Calculated properties

- InGaZnO4 (amorphous, low density, 5.24 g/cm³), Ga atom (bonded to 4 O; 3.96 Å from the defect) at an O vacancy holding two H (charge 0; as two H on metals; the missing O was bonded to 2 Ga and 2 Zn; nearest metals Ga at 1.8 Å, Zn at 2.1 Å, Ga at 2.7 Å, Zn at 2.7 Å and Zn at 3.6 Å): r2SCAN (remark: such values missed their lab check; a learned potential made the glass; includes a lasting rearrangement of the glass) NQCC C_Q for Ga-71 19.5 MHz, electric field gradient asymmetry parameter 0.69
- amorphous InGaZnO_x (In/Ga/Zn molar ratio 1/3/2), Ga atom (bonded to 4 O; 3.63 Å from the defect) at interstitial H (charge -1; as a hydroxyl; nearest metals Zn at 2.4 Å, Zn at 2.5 Å, Ga at 2.5 Å, Zn at 2.8 Å and In at 3.1 Å): LAK on r2SCAN geometries (remark: such values missed their lab check; a learned potential made the glass; metals trap two of the electrons, and in HSE06 such forms are almost never as stable as charge +1; includes a lasting rearrangement of the glass) NQCC C_Q for Ga-71 -21.4 MHz
- amorphous InGaZnO_x (In/Ga/Zn molar ratio 1/1/2), Ga atom (bonded to 4 O at 1.81 to 1.94 Å), no defects, quench #6: HSE06 on r2SCAN geometries (remark: such values missed their lab check; a learned potential made the glass; the sign means little, as η is near 1) NQCC C_Q for Ga-71 21.8 MHz
- amorphous InGaZnO_x (In/Ga/Zn molar ratio 2/1/1), Ga atom (bonded to 4 O; 3.01 Å from the defect) at interstitial H (charge -1; as H on metal; nearest metals Zn at 1.7 Å, Zn at 1.7 Å, In at 2.5 Å, Ga at 3.0 Å and Zn at 3.2 Å): r2SCAN (remark: such values missed their lab check; a learned potential made the glass; usually not the lowest form at this charge) NQCC C_Q for Ga-71 24.7 MHz, electric field gradient asymmetry parameter 0.83
- amorphous InGaZnO_x (In/Ga/Zn molar ratio 1/3/6), Ga atom (with a share of the trapped electrons; neighbours O at 1.84, 1.90 and 1.90 Å; nearest metal Ga at 2.34 Å; 2.94 Å from the defect) at interstitial H (charge -1; as a hydroxyl; nearest metals Ga at 2.4 Å, Zn at 2.5 Å, Zn at 2.6 Å, Zn at 2.7 Å and Ga at 2.9 Å): LAK on r2SCAN geometries (remark: such values missed their lab check; a learned potential made the glass; metals trap two of the electrons, and in HSE06 such forms are almost never as stable as charge +1; includes a lasting rearrangement of the glass) NQCC C_Q for Ga-71 -26.0 MHz, electric field gradient asymmetry parameter 0.36
- Ga2O3 in the amorphous state, Ga atom (bonded to 5 O; 3.73 Å from the defect) at interstitial H (charge +1; as a hydroxyl; nearest metals Ga at 2.3 Å, Ga at 2.6 Å, Ga at 2.7 Å, Ga at 2.8 Å and Ga at 2.9 Å): HSE06 on r2SCAN geometries (remark: such values missed their lab check; a learned potential made the glass; includes a lasting rearrangement of the glass) NQCC C_Q for Ga-71 18.5 MHz
- amorphous In-Ga mixed oxide with a molar In-to-Ga ratio of 1:2, Ga atom (bonded to 5 O; 3.94 Å from the defect) at an O vacancy holding one H (charge +1; as H on metal; the missing O was bonded to 2 In and 1 Ga; nearest metals Ga at 1.9 Å, In at 2.2 Å, In at 2.4 Å, Ga at 3.0 Å and Ga at 3.4 Å): LAK on r2SCAN geometries (remark: such values missed their lab check; a learned potential made the glass; the sign means little, as η is near 1) NQCC C_Q for Ga-71 -17.9 MHz
- amorphous InGaZnO_x (In/Ga/Zn molar ratio 4/2/3), Ga atom (bonded to 5 O at 1.79 to 2.02 Å), no defects, quench #4: LAK on r2SCAN geometries (remark: such values missed their lab check; a learned potential made the glass) NQCC C_Q for Ga-71 -19.8 MHz
- amorphous Ga-Zn mixed oxide with a molar Ga-to-Zn ratio of 5:1, Ga atom (bonded to 4 O at 1.82 to 1.93 Å), no defects, quench #1: HSE06 on r2SCAN geometries (remark: such values missed their lab check; a learned potential made the glass) NQCC C_Q for Ga-71 27.3 MHz
- amorphous InGaZnO_x (In/Ga/Zn molar ratio 2/2/1), Ga atom (bonded to 4 O; 2.70 Å from the defect) at interstitial H (charge +1; as a hydroxyl; nearest metals In at 2.4 Å, In at 2.6 Å, Ga at 2.7 Å, In at 3.1 Å and In at 3.3 Å): r2SCAN (remark: such values missed their lab check; a learned potential made the glass; includes a lasting rearrangement of the glass) NQCC C_Q for Ga-71 13.3 MHz, electric field gradient asymmetry parameter 0.31
- amorphous In-Ga mixed oxide with a molar In-to-Ga ratio of 2:1, Ga atom (with a share of the trapped electrons; neighbours O at 1.86, 1.91 and 1.96 Å; nearest metal In at 3.05 Å; 1.78 Å from the defect) at an O vacancy (charge 0; the missing O was bonded to 1 In and 2 Ga; nearest metals In at 1.7 Å, Ga at 1.8 Å, Ga at 2.5 Å, Ga at 3.3 Å and In at 3.4 Å): LAK on r2SCAN geometries (remark: such values missed their lab check; a learned potential made the glass; includes a lasting rearrangement of the glass) NQCC C_Q for Ga-71 -14.1 MHz, electric field gradient asymmetry parameter 0.57
- amorphous In-Ga mixed oxide with a molar In-to-Ga ratio of 1:1, Ga atom (bonded to 4 O; 3.52 Å from the defect) at interstitial H (charge +1; as a hydroxyl; nearest metals In at 2.6 Å, Ga at 2.8 Å, In at 2.8 Å, Ga at 3.0 Å and Ga at 3.0 Å): LAK on r2SCAN geometries (remark: such values missed their lab check; a learned potential made the glass) NQCC C_Q for Ga-71 18.1 MHz